Calculated properties

Compound & Space group & Method & avg. NN distance at the Sr site (2 neighbors) [Å] \\
\hline
SrCa3Zn2N2As2 & Pm & HSE06 hybrid DFT & 2.624 \\